We ran rev-vdW-DF2 on monoclinic BiSn2Sb3Te8 (#8) and found that its lattice parameter a is 27.80 Å, its cell length b is 4.387 Å, its cell length c is 7.607 Å, its volumetric mass density is 6.587 g/cm3, its mean NN distance is 3.082 Å and its conventional unit-cell parameter β is 95.32 °.

When a sheet of WMoS2Te2 is calculated with PBE, the lattice parameter a is 3.367 Å, the cell length b is 5.834 Å, the mean NN distance is 2.526 Å and the thickness d from the bottommost to the topmost atom is 3.389 Å.